Relaxed structures from a DFT study of HfCp(NMe2)3 adsorbed on θ-TaN(0001), with a full layer of NH in the places of the next N

They can include metastable forms and reference structures, such as a clean host or a free molecule. Learned potentials proposed many of the starting structures, and made any amorphous part.

A slab (C11H35HfN51Ta48), relaxed in r2SCAN+rVV10 with the first 36 atoms held:
146
Lattice="10.1499 0 0 -5.0749 8.79 0 0 0 35" pbc="T T F"
Ta 0 0 5
Ta 5.075 0 5
Ta 2.537 1.465 5
Ta 7.612 1.465 5
Ta 0 2.93 5
Ta 5.075 2.93 5
Ta -2.537 4.395 5
Ta 2.537 4.395 5
Ta 0 5.86 5
Ta 5.075 5.86 5
Ta -2.537 7.325 5
Ta 2.537 7.325 5
N 3.383 0 6.44
N 8.458 0 6.44
N 0.846 1.465 6.44
N 5.921 1.465 6.44
N -1.692 2.93 6.44
N 3.383 2.93 6.44
N 0.846 4.395 6.44
N 5.921 4.395 6.44
N -1.692 5.86 6.44
N 3.383 5.86 6.44
N -4.229 7.325 6.44
N 0.846 7.325 6.44
Ta 0 0 7.88
Ta 5.075 0 7.88
Ta 2.537 1.465 7.88
Ta 7.612 1.465 7.88
Ta 0 2.93 7.88
Ta 5.075 2.93 7.88
Ta -2.537 4.395 7.88
Ta 2.537 4.395 7.88
Ta 0 5.86 7.88
Ta 5.075 5.86 7.88
Ta -2.537 7.325 7.88
Ta 2.537 7.325 7.88
N 3.383 -0.001 9.313
N 0.846 1.464 9.313
N 5.92 1.465 9.313
N -1.691 2.93 9.312
N 3.383 2.929 9.313
N 0.845 4.394 9.312
N 5.92 4.395 9.313
N -1.692 5.86 9.313
N 3.383 5.86 9.313
N -4.229 7.324 9.313
N 0.845 7.325 9.313
N 3.384 8.789 9.312
Ta 5.074 -0.001 10.771
Ta 2.537 1.463 10.771
Ta 7.612 1.464 10.767
Ta 0 2.928 10.77
Ta 5.073 2.929 10.77
Ta 2.537 4.393 10.768
Ta 7.611 4.394 10.769
Ta -0.001 5.859 10.769
Ta 5.074 5.859 10.772
Ta -2.539 7.324 10.771
Ta 2.537 7.324 10.769
Ta 5.075 8.788 10.771
N 0.846 1.464 12.177
N 5.921 1.466 12.174
N -1.691 2.93 12.173
N 3.382 2.929 12.174
N 0.844 4.394 12.173
N 5.92 4.393 12.177
N -1.693 5.86 12.174
N 3.383 5.86 12.174
N 0.844 7.326 12.174
N 5.919 7.323 12.179
N -1.691 8.788 12.177
N 3.384 8.789 12.173
Ta 5.074 0.001 13.644
Ta 2.538 1.46 13.638
Ta 7.615 1.463 13.625
Ta -0.001 2.928 13.645
Ta 5.07 2.929 13.641
Ta -2.537 4.394 13.634
Ta 2.535 4.394 13.629
Ta -0.002 5.86 13.633
Ta 5.073 5.856 13.649
Ta -2.539 7.322 13.641
Ta 2.535 7.324 13.634
Ta 5.075 8.788 13.641
N 8.453 0.001 14.864
N 0.851 1.467 14.875
N 5.933 1.472 14.865
N 3.376 2.935 14.869
N 8.451 2.928 14.868
N 0.85 4.402 14.87
N 5.93 4.388 14.874
N -1.688 5.859 14.87
N 3.372 5.862 14.868
N -4.228 7.327 14.879
N 0.847 7.323 14.873
N -1.692 8.789 14.878
H 8.434 0.013 15.874
H 0.894 1.467 15.885
H 6.011 1.515 15.87
H 8.395 2.897 15.88
H 3.319 2.998 15.877
H 0.861 4.442 15.88
H 6.002 4.356 15.883
H -1.68 5.844 15.882
H 3.335 5.871 15.878
H 0.826 7.292 15.884
H -4.211 7.355 15.891
H -1.69 8.778 15.89
H 4.948 5.718 17.129
H 4.407 1.922 17.194
H -0.017 3.044 17.18
H 9.715 0.718 17.285
H 6.314 0.084 17.481
H 4.217 4.222 17.707
H -2.933 6.29 17.717
C 4.85 5.058 18.003
C 4.812 1.585 18.138
H -0.946 4.19 18.145
C -0.51 3.188 18.153
C 5.819 0.605 18.289
C 9.237 0.857 18.266
H 8.504 0.061 18.398
N 8.63 2.166 18.382
N 6.15 4.613 18.469
C -3.158 5.785 18.67
H 4.322 5.633 18.784
H 0.272 3.167 18.93
H -0.123 0.713 19.023
Hf 6.832 2.79 19.154
H -2.216 5.525 19.155
H -3.661 6.524 19.314
C 4.445 2.037 19.43
C 6.08 0.454 19.671
H 3.708 2.795 19.653
H 1.735 8.583 20.116
C 5.226 1.335 20.378
N 7.559 3.443 20.948
H -0.868 2.25 21.004
H 5.924 4.723 21.26
H 5.188 1.458 21.45
C -1.469 2.878 21.665
C 6.767 4.295 21.81
H -0.818 3.667 22.071
H -2.784 5.129 22.206
H 8.359 2.261 22.52
H 6.364 3.749 22.678

A slab (C11H35HfN51Ta48), relaxed in r2SCAN+rVV10 with the first 36 atoms held:
146
Lattice="10.1499 0 0 -5.0749 8.79 0 0 0 35" pbc="T T F"
Ta 0 0 5
Ta 5.075 0 5
Ta 2.537 1.465 5
Ta 7.612 1.465 5
Ta 0 2.93 5
Ta 5.075 2.93 5
Ta -2.537 4.395 5
Ta 2.537 4.395 5
Ta 0 5.86 5
Ta 5.075 5.86 5
Ta -2.537 7.325 5
Ta 2.537 7.325 5
N 3.383 0 6.44
N 8.458 0 6.44
N 0.846 1.465 6.44
N 5.921 1.465 6.44
N -1.692 2.93 6.44
N 3.383 2.93 6.44
N 0.846 4.395 6.44
N 5.921 4.395 6.44
N -1.692 5.86 6.44
N 3.383 5.86 6.44
N -4.229 7.325 6.44
N 0.846 7.325 6.44
Ta 0 0 7.88
Ta 5.075 0 7.88
Ta 2.537 1.465 7.88
Ta 7.612 1.465 7.88
Ta 0 2.93 7.88
Ta 5.075 2.93 7.88
Ta -2.537 4.395 7.88
Ta 2.537 4.395 7.88
Ta 0 5.86 7.88
Ta 5.075 5.86 7.88
Ta -2.537 7.325 7.88
Ta 2.537 7.325 7.88
N 3.383 -0.001 9.313
N 8.457 0 9.313
N 0.845 1.464 9.313
N 5.921 1.464 9.312
N 3.382 2.929 9.312
N 8.457 2.929 9.313
N 0.845 4.394 9.312
N 5.921 4.395 9.313
N -1.693 5.86 9.313
N 3.383 5.859 9.313
N -4.23 7.325 9.313
N 0.846 7.324 9.312
Ta 2.536 1.463 10.77
Ta 7.611 1.464 10.772
Ta -0.002 2.929 10.77
Ta 5.074 2.928 10.767
Ta 2.536 4.393 10.77
Ta 7.611 4.394 10.771
Ta -0.001 5.858 10.768
Ta 5.074 5.859 10.771
Ta -2.539 7.323 10.771
Ta 2.537 7.324 10.77
Ta -0.001 8.788 10.769
Ta 5.073 8.789 10.77
N 8.456 0.001 12.177
N 0.844 1.464 12.175
N 5.92 1.463 12.174
N 3.381 2.927 12.174
N 8.456 2.931 12.178
N 0.846 4.394 12.173
N 5.918 4.395 12.174
N -1.694 5.859 12.175
N 3.382 5.857 12.176
N 0.847 7.324 12.173
N 5.919 7.324 12.176
N -1.692 8.789 12.176
Ta 2.534 1.462 13.642
Ta 7.611 1.464 13.649
Ta -0.002 2.93 13.634
Ta 5.073 2.927 13.622
Ta 2.536 4.389 13.642
Ta 7.606 4.396 13.644
Ta -0.002 5.858 13.628
Ta 5.073 5.859 13.642
Ta -2.541 7.323 13.64
Ta 2.538 7.323 13.638
Ta 0.002 8.784 13.637
Ta 5.071 8.789 13.636
N 3.389 0 14.871
N 0.839 1.466 14.868
N 5.91 1.469 14.865
N -1.689 2.937 14.878
N 3.391 2.926 14.868
N 0.842 4.402 14.868
N 5.91 4.389 14.867
N -1.682 5.863 14.868
N 3.381 5.858 14.876
N -4.231 7.329 14.874
N 0.848 7.319 14.87
N 3.384 8.789 14.878
H 3.407 0.011 15.882
H 0.794 1.469 15.878
H 5.838 1.522 15.871
H 3.456 2.896 15.879
H -1.637 2.989 15.887
H 5.842 4.34 15.877
H 0.837 4.444 15.879
H -1.635 5.875 15.878
H 3.377 5.853 15.888
H -4.239 7.348 15.886
H 0.878 7.29 15.881
H 3.39 8.769 15.89
H 7.431 1.772 17.224
H 1.699 3.022 17.16
H -3.18 5.561 17.16
H 2.059 0.687 17.26
H 0.377 8.786 17.434
H 7.657 4.046 17.749
H 4.703 6.182 17.715
C 7.04 4.898 18.035
C 2.191 3.151 18.134
H 2.652 4.143 18.129
C 2.537 0.812 18.243
C 6.991 1.431 18.152
C 5.951 0.481 18.262
N 3.177 2.105 18.363
H -1.826 8.787 18.374
N 5.724 4.484 18.482
C 4.907 5.675 18.671
H -2.579 5.46 18.823
H 1.408 3.147 18.909
H 1.743 0.686 18.998
H 3.954 5.437 19.147
Hf 4.984 2.677 19.152
H 5.419 6.404 19.32
C 7.343 1.849 19.46
C 5.656 0.311 19.637
H 8.098 2.579 19.713
H -0.178 8.455 20.053
C 6.521 1.153 20.379
N 4.251 3.339 20.941
H 2.507 2.176 20.964
H 5.904 4.588 21.285
H 6.539 1.255 21.453
C 3.106 2.793 21.637
C 5.043 4.174 21.818
H 2.462 3.593 22.032
H 4.454 5.019 22.206
H 3.402 2.169 22.496
H 5.421 3.619 22.692

A slab (C11H35HfN51Ta48), relaxed in r2SCAN+rVV10 with the first 36 atoms held:
146
Lattice="10.1499 0 0 -5.0749 8.79 0 0 0 35" pbc="T T F"
Ta 0 0 5
Ta 5.075 0 5
Ta 2.537 1.465 5
Ta 7.612 1.465 5
Ta 0 2.93 5
Ta 5.075 2.93 5
Ta -2.537 4.395 5
Ta 2.537 4.395 5
Ta 0 5.86 5
Ta 5.075 5.86 5
Ta -2.537 7.325 5
Ta 2.537 7.325 5
N 3.383 0 6.44
N 8.458 0 6.44
N 0.846 1.465 6.44
N 5.921 1.465 6.44
N -1.692 2.93 6.44
N 3.383 2.93 6.44
N 0.846 4.395 6.44
N 5.921 4.395 6.44
N -1.692 5.86 6.44
N 3.383 5.86 6.44
N -4.229 7.325 6.44
N 0.846 7.325 6.44
Ta 0 0 7.88
Ta 5.075 0 7.88
Ta 2.537 1.465 7.88
Ta 7.612 1.465 7.88
Ta 0 2.93 7.88
Ta 5.075 2.93 7.88
Ta -2.537 4.395 7.88
Ta 2.537 4.395 7.88
Ta 0 5.86 7.88
Ta 5.075 5.86 7.88
Ta -2.537 7.325 7.88
Ta 2.537 7.325 7.88
N 0.845 1.464 9.312
N 5.92 1.464 9.313
N 3.384 2.93 9.312
N 8.458 2.929 9.313
N 0.845 4.394 9.313
N 5.92 4.394 9.312
N -1.691 5.859 9.313
N 3.383 5.86 9.313
N -4.23 7.325 9.313
N 0.845 7.324 9.313
N -1.691 8.789 9.312
N 3.383 8.789 9.313
Ta 2.537 1.463 10.767
Ta 7.612 1.462 10.771
Ta -0.002 2.928 10.77
Ta 5.075 2.928 10.77
Ta 2.536 4.394 10.769
Ta 7.612 4.393 10.769
Ta -0.001 5.858 10.772
Ta 5.074 5.859 10.769
Ta -2.538 7.323 10.769
Ta 2.536 7.323 10.771
Ta 0 8.787 10.771
Ta 5.074 8.789 10.771
N 0.846 1.465 12.174
N 5.921 1.463 12.177
N 3.384 2.929 12.173
N 8.457 2.929 12.174
N 0.845 4.393 12.177
N 5.919 4.393 12.173
N -1.692 5.86 12.175
N 3.382 5.859 12.174
N 0.844 7.322 12.179
N 5.919 7.325 12.174
N -1.691 8.788 12.173
N 3.384 8.787 12.178
Ta -0.001 0 13.644
Ta 2.54 1.463 13.624
Ta 7.613 1.459 13.638
Ta -0.005 2.928 13.639
Ta 5.074 2.927 13.645
Ta 2.538 4.393 13.634
Ta 7.61 4.393 13.63
Ta -0.002 5.854 13.649
Ta 5.073 5.858 13.633
Ta -2.54 7.324 13.634
Ta 2.535 7.321 13.641
Ta 0 8.786 13.641
N 3.378 0.001 14.864
N 0.858 1.471 14.864
N 5.926 1.465 14.874
N 3.376 2.927 14.868
N 8.452 2.933 14.87
N 0.855 4.386 14.873
N 5.924 4.401 14.87
N -1.703 5.861 14.869
N 3.387 5.858 14.87
N 0.847 7.325 14.88
N 5.921 7.322 14.873
N 3.383 8.787 14.877
H 3.359 0.02 15.874
H 0.94 1.517 15.87
H 5.97 1.465 15.885
H 3.321 2.893 15.879
H 8.404 2.993 15.878
H 0.928 4.344 15.882
H 5.933 4.437 15.881
H 3.398 5.845 15.882
H -1.742 5.873 15.879
H 0.859 7.346 15.893
H 5.896 7.283 15.883
H 3.382 8.77 15.89
H -0.186 5.582 17.142
H -0.683 1.799 17.196
H 5.064 2.978 17.182
H 4.688 0.641 17.287
H -3.815 8.781 17.43
H -0.894 4.076 17.729
H 2.089 6.171 17.699
C -0.266 4.92 18.016
C -0.26 1.453 18.13
C 4.567 3.105 18.155
H 4.122 4.103 18.159
C 0.763 0.487 18.252
C 4.187 0.77 18.259
N 3.564 2.072 18.369
H -1.616 8.757 18.369
N 1.044 4.487 18.464
C 1.875 5.668 18.656
H -0.79 5.488 18.804
H 5.347 3.08 18.934
H 4.961 0.628 19.032
Hf 1.755 2.672 19.14
H 2.823 5.419 19.137
H 1.37 6.404 19.301
C -0.617 1.88 19.433
C 1.044 0.318 19.629
H -1.363 2.623 19.677
H -3.286 8.451 20.054
C 0.185 1.175 20.36
N 2.473 3.326 20.937
H 4.203 2.144 20.989
H 0.83 4.595 21.252
H 0.159 1.281 21.434
C 3.596 2.762 21.653
C 1.674 4.169 21.801
H 4.24 3.552 22.069
H 2.266 5.003 22.204
H 3.274 2.136 22.502
H 1.271 3.614 22.665

A slab (C11H35HfN51Ta48), relaxed in r2SCAN+rVV10 with the first 36 atoms held:
146
Lattice="10.1499 0 0 -5.0749 8.79 0 0 0 35" pbc="T T F"
Ta 0 0 5
Ta 5.075 0 5
Ta 2.537 1.465 5
Ta 7.612 1.465 5
Ta 0 2.93 5
Ta 5.075 2.93 5
Ta -2.537 4.395 5
Ta 2.537 4.395 5
Ta 0 5.86 5
Ta 5.075 5.86 5
Ta -2.537 7.325 5
Ta 2.537 7.325 5
N 3.383 0 6.44
N 8.458 0 6.44
N 0.846 1.465 6.44
N 5.921 1.465 6.44
N -1.692 2.93 6.44
N 3.383 2.93 6.44
N 0.846 4.395 6.44
N 5.921 4.395 6.44
N -1.692 5.86 6.44
N 3.383 5.86 6.44
N -4.229 7.325 6.44
N 0.846 7.325 6.44
Ta 0 0 7.88
Ta 5.075 0 7.88
Ta 2.537 1.465 7.88
Ta 7.612 1.465 7.88
Ta 0 2.93 7.88
Ta 5.075 2.93 7.88
Ta -2.537 4.395 7.88
Ta 2.537 4.395 7.88
Ta 0 5.86 7.88
Ta 5.075 5.86 7.88
Ta -2.537 7.325 7.88
Ta 2.537 7.325 7.88
N 3.382 -0.001 9.312
N 8.458 -0.001 9.313
N 0.845 1.464 9.313
N 5.921 1.465 9.312
N -1.692 2.93 9.313
N 3.383 2.929 9.313
N 0.846 4.395 9.313
N 5.921 4.394 9.313
N -1.692 5.86 9.313
N 3.382 5.859 9.313
N -4.229 7.325 9.313
N 0.846 7.324 9.312
Ta 2.536 1.464 10.77
Ta 7.612 1.464 10.77
Ta -0.001 2.929 10.769
Ta 5.074 2.929 10.771
Ta 2.537 4.393 10.771
Ta 7.611 4.394 10.771
Ta -0.001 5.858 10.77
Ta 5.074 5.859 10.768
Ta -2.539 7.324 10.771
Ta 2.537 7.323 10.771
Ta -0.001 8.789 10.766
Ta 5.074 8.788 10.771
N 3.382 0 12.173
N 0.845 1.463 12.175
N 5.921 1.464 12.173
N 3.384 2.928 12.178
N 8.457 2.93 12.175
N 0.846 4.394 12.175
N 5.921 4.393 12.175
N -1.692 5.861 12.178
N 3.381 5.859 12.175
N -4.229 7.325 12.175
N 0.845 7.323 12.173
N 3.381 8.788 12.178
Ta 2.534 1.462 13.64
Ta 7.611 1.466 13.64
Ta -0.001 2.928 13.629
Ta 5.076 2.928 13.645
Ta 2.537 4.392 13.642
Ta 7.612 4.394 13.642
Ta 0 5.856 13.64
Ta 5.074 5.858 13.625
Ta -2.539 7.326 13.644
Ta 2.534 7.321 13.645
Ta -0.002 8.788 13.618
Ta 5.072 8.788 13.642
N 3.394 0.005 14.864
N 8.456 0.001 14.878
N 0.842 1.471 14.872
N 5.919 1.454 14.864
N -1.684 2.931 14.872
N 3.385 2.929 14.879
N 0.843 4.389 14.873
N 5.918 4.405 14.869
N -1.69 5.863 14.878
N 3.392 5.859 14.869
N 0.837 7.334 14.864
N 5.915 7.319 14.869
H 8.445 0.01 15.89
H 3.486 0.061 15.871
H 5.921 1.357 15.872
H 0.825 1.511 15.883
H -1.636 2.936 15.883
H 3.389 2.919 15.891
H 0.828 4.36 15.884
H 5.899 4.449 15.878
H -1.679 5.88 15.89
H 3.437 5.867 15.879
H 5.898 7.287 15.879
H 0.755 7.394 15.871
H 6.772 2.991 17.1
H 1.735 5.882 17.11
H -3.409 8.744 17.11
H 5.099 2.757 17.581
H -2.357 7.429 17.614
H 2.371 7.44 17.619
H 2.151 2.22 17.746
H 8.474 1.363 17.784
H -0.527 5.223 17.756
C 6.13 2.689 17.938
C 1.793 6.578 17.959
C -2.821 8.358 17.953
N 3.257 0.532 18.366
N 6.444 1.341 18.371
N 0.466 6.976 18.392
C 2.628 1.807 18.649
C 7.854 1.233 18.685
H 6.273 3.425 18.749
C -0.337 5.804 18.673
H 2.353 6.072 18.765
H -3.527 8.123 18.769
H 3.356 2.545 18.996
H 8.096 0.254 19.109
H -1.309 6.076 19.095
Hf 5.081 0.03 19.152
H 1.845 1.719 19.421
H 8.174 1.999 19.413
H 0.159 5.127 19.389
C 5.855 1 21.382
C 4.446 1.096 21.377
H 6.547 1.828 21.36
H 3.872 2.01 21.364
H -0.148 6.59 21.431
C -0.077 7.667 21.416
H 2.126 8.012 21.401
H -2.208 8.313 21.398
C 1.125 8.419 21.398
C -1.159 8.572 21.4

A slab (C11H35HfN51Ta48), relaxed in r2SCAN+rVV10 with the first 36 atoms held:
146
Lattice="10.1499 0 0 -5.0749 8.79 0 0 0 35" pbc="T T F"
Ta 0 0 5
Ta 5.075 0 5
Ta 2.537 1.465 5
Ta 7.612 1.465 5
Ta 0 2.93 5
Ta 5.075 2.93 5
Ta -2.537 4.395 5
Ta 2.537 4.395 5
Ta 0 5.86 5
Ta 5.075 5.86 5
Ta -2.537 7.325 5
Ta 2.537 7.325 5
N 3.383 0 6.44
N 8.458 0 6.44
N 0.846 1.465 6.44
N 5.921 1.465 6.44
N -1.692 2.93 6.44
N 3.383 2.93 6.44
N 0.846 4.395 6.44
N 5.921 4.395 6.44
N -1.692 5.86 6.44
N 3.383 5.86 6.44
N -4.229 7.325 6.44
N 0.846 7.325 6.44
Ta 0 0 7.88
Ta 5.075 0 7.88
Ta 2.537 1.465 7.88
Ta 7.612 1.465 7.88
Ta 0 2.93 7.88
Ta 5.075 2.93 7.88
Ta -2.537 4.395 7.88
Ta 2.537 4.395 7.88
Ta 0 5.86 7.88
Ta 5.075 5.86 7.88
Ta -2.537 7.325 7.88
Ta 2.537 7.325 7.88
N 3.383 -0.001 9.313
N 8.458 0 9.312
N 0.845 1.465 9.313
N 5.92 1.464 9.313
N -1.692 2.93 9.313
N 3.383 2.929 9.312
N 0.845 4.394 9.312
N 5.92 4.395 9.313
N -1.693 5.859 9.312
N 3.383 5.859 9.312
N 0.845 7.325 9.312
N 5.92 7.324 9.313
Ta 2.537 1.463 10.77
Ta 7.612 1.464 10.77
Ta -0.001 2.929 10.771
Ta 5.074 2.928 10.77
Ta 2.536 4.393 10.768
Ta 7.611 4.394 10.77
Ta -0.002 5.859 10.768
Ta 5.074 5.858 10.771
Ta -2.539 7.324 10.77
Ta 2.537 7.324 10.768
Ta -0.001 8.789 10.771
Ta 5.074 8.789 10.77
N 8.458 0 12.173
N 0.845 1.466 12.176
N 5.92 1.463 12.177
N -1.691 2.93 12.177
N 3.383 2.929 12.173
N 0.843 4.395 12.174
N 5.919 4.395 12.177
N -1.693 5.859 12.174
N 3.382 5.857 12.174
N 0.847 7.325 12.174
N 5.919 7.323 12.176
N -1.691 8.789 12.176
Ta 2.537 1.463 13.634
Ta 7.613 1.464 13.638
Ta -0.001 2.93 13.648
Ta 5.074 2.927 13.638
Ta 2.534 4.389 13.631
Ta 7.609 4.394 13.638
Ta -0.004 5.862 13.631
Ta 5.071 5.858 13.648
Ta -2.539 7.323 13.635
Ta 2.54 7.324 13.631
Ta 0 8.787 13.648
Ta 5.073 8.789 13.634
N 3.376 0.002 14.871
N 8.459 0 14.868
N 0.849 1.459 14.871
N 5.925 1.47 14.877
N 3.383 2.931 14.869
N 8.454 2.933 14.877
N 0.849 4.409 14.866
N 5.922 4.391 14.878
N -1.691 5.862 14.869
N 3.371 5.857 14.867
N -4.225 7.332 14.871
N 0.856 7.317 14.867
H 3.341 0.01 15.881
H 0.869 1.434 15.882
H 5.946 1.513 15.888
H 8.422 2.933 15.889
H 3.378 2.956 15.88
H 5.946 4.37 15.889
H 0.85 4.509 15.874
H 3.292 5.819 15.875
H -1.664 5.863 15.88
H 0.938 7.276 15.875
H -4.202 7.367 15.881
H 3.375 8.778 15.88
H 5.036 0.034 17.096
H 0.028 2.901 17.119
H 5.068 5.916 17.123
H 1.691 3.157 17.63
H 4.04 7.246 17.639
H -0.681 7.272 17.613
H 7.324 0.684 17.764
H 4.544 3.643 17.783
H -1.702 4.453 17.768
C -0.098 8.133 17.948
C 0.653 3.218 17.965
C 4.499 6.314 17.975
N 0.316 4.568 18.378
N 3.493 5.364 18.413
N 1.226 7.73 18.382
C 7.108 0.106 18.677
C 4.111 4.085 18.696
C -1.101 4.657 18.668
H 0.501 2.488 18.78
H 5.221 6.546 18.777
H -0.655 8.645 18.753
H -1.376 5.653 19.023
H 3.387 3.368 19.092
H 2.993 8.617 19.122
Hf 1.664 5.892 19.167
H 6.602 0.789 19.381
H -1.411 3.93 19.439
H 4.928 4.175 19.432
H 0.61 3.849 21.39
C 1.08 4.821 21.404
C 2.468 5.074 21.431
C 0.41 6.068 21.379
H -0.66 6.214 21.356
C 2.659 6.48 21.427
H 3.612 6.989 21.441
C 1.386 7.09 21.402
H 1.191 8.152 21.386
H 3.251 4.331 21.453

A slab (C11H35HfN51Ta48), relaxed in rev-vdW-DF2 with the first 36 atoms held:
146
Lattice="10.1844 0 0 -5.0922 8.8199 0 0 0 35.119" pbc="T T F"
Ta 0 0 5.017
Ta 5.092 0 5.017
Ta 2.546 1.47 5.017
Ta 7.638 1.47 5.017
Ta 0 2.94 5.017
Ta 5.092 2.94 5.017
Ta -2.546 4.41 5.017
Ta 2.546 4.41 5.017
Ta 0 5.88 5.017
Ta 5.092 5.88 5.017
Ta -2.546 7.35 5.017
Ta 2.546 7.35 5.017
N 3.394 0 6.462
N 8.487 0 6.462
N 0.849 1.47 6.462
N 5.941 1.47 6.462
N -1.698 2.94 6.462
N 3.395 2.94 6.462
N 0.849 4.41 6.462
N 5.941 4.41 6.462
N -1.698 5.88 6.462
N 3.394 5.88 6.462
N -4.243 7.35 6.462
N 0.849 7.35 6.462
Ta 0 0 7.907
Ta 5.092 0 7.907
Ta 2.546 1.47 7.907
Ta 7.638 1.47 7.907
Ta 0 2.94 7.907
Ta 5.092 2.94 7.907
Ta -2.546 4.41 7.907
Ta 2.546 4.41 7.907
Ta 0 5.88 7.907
Ta 5.092 5.88 7.907
Ta -2.546 7.35 7.907
Ta 2.546 7.35 7.907
N 3.395 0 9.345
N 8.487 -0.001 9.344
N 0.849 1.47 9.345
N 5.94 1.47 9.344
N -1.697 2.94 9.344
N 3.394 2.94 9.344
N 0.848 4.41 9.344
N 5.94 4.41 9.345
N -1.698 5.88 9.345
N 3.395 5.88 9.345
N -4.244 7.349 9.345
N 0.848 7.35 9.345
Ta 5.091 -0.001 10.807
Ta 2.545 1.469 10.807
Ta 7.638 1.469 10.804
Ta 0 2.938 10.807
Ta 5.091 2.939 10.806
Ta 2.545 4.409 10.805
Ta 7.637 4.409 10.806
Ta -0.001 5.879 10.806
Ta 5.091 5.879 10.808
Ta -2.547 7.349 10.807
Ta 2.545 7.349 10.805
Ta 5.092 8.818 10.807
N 0.849 1.47 12.218
N 5.941 1.471 12.215
N -1.697 2.94 12.214
N 3.394 2.94 12.215
N 0.847 4.409 12.214
N 5.941 4.409 12.217
N -1.698 5.88 12.215
N 3.395 5.881 12.215
N 5.94 7.348 12.219
N 0.847 7.351 12.215
N -1.697 8.818 12.218
N 3.396 8.819 12.214
Ta 5.091 0.001 13.688
Ta 2.547 1.466 13.683
Ta 7.64 1.469 13.671
Ta -0.001 2.938 13.689
Ta 5.089 2.94 13.683
Ta -2.546 4.409 13.679
Ta 2.543 4.41 13.675
Ta -0.002 5.879 13.679
Ta 5.09 5.876 13.691
Ta -2.548 7.348 13.684
Ta 2.543 7.35 13.678
Ta -5.092 8.818 13.685
N 8.483 0 14.915
N 0.853 1.471 14.925
N 5.951 1.476 14.916
N 3.39 2.945 14.921
N 8.48 2.938 14.92
N 0.852 4.416 14.922
N 5.948 4.404 14.924
N -1.695 5.88 14.922
N 3.385 5.882 14.919
N 0.849 7.348 14.924
N -4.242 7.351 14.929
N -1.698 8.818 14.928
H 8.475 0.011 15.935
H 0.886 1.472 15.946
H 6.018 1.519 15.932
H 8.428 2.915 15.941
H 3.35 2.997 15.939
H 0.861 4.445 15.943
H 6.007 4.369 15.944
H -1.69 5.875 15.944
H 3.352 5.895 15.939
H 0.829 7.316 15.945
H -1.702 8.802 15.95
H -4.23 7.368 15.951
H 4.378 1.799 17.317
H -0.068 3.07 17.346
H 4.864 5.577 17.271
H 9.746 0.718 17.414
H 1.259 8.819 17.554
H 4.138 4.073 17.883
H -3.044 6.199 17.909
C 4.767 4.928 18.164
C 4.8 1.446 18.257
C -0.551 3.175 18.339
C 5.837 0.488 18.381
C 9.265 0.83 18.408
H -0.998 4.18 18.377
H 8.542 0.012 18.527
N 8.635 2.132 18.554
N 6.069 4.506 18.653
H 4.222 5.52 18.933
C 6.895 5.692 18.866
H 0.253 3.133 19.105
H -0.118 0.682 19.164
Hf 6.795 2.68 19.317
H -2.349 5.443 19.378
H 6.366 6.435 19.5
C 4.419 1.853 19.565
C 6.102 0.304 19.764
H 3.652 2.585 19.811
H 1.761 8.463 20.194
C 5.221 1.145 20.498
N 7.468 3.32 21.149
H -0.943 2.184 21.198
H 5.78 4.547 21.464
H 5.175 1.233 21.581
C -1.585 2.77 21.871
C 6.627 4.119 22.022
H -0.968 3.574 22.323
H 7.195 4.96 22.469
H 8.281 2.106 22.703
H 6.214 3.524 22.866
